r2SCAN+D3(BJ) predicts that ordered CaI1.25Cl0.75 (#8) has a formation energy of -2.35 eV per atom. rev-vdW-DF2 predicts that AlCu2Rh (#123) (remark: doubtful: it includes the strain energy of another functional's geometry) has a formation energy of -0.41 eV per atom.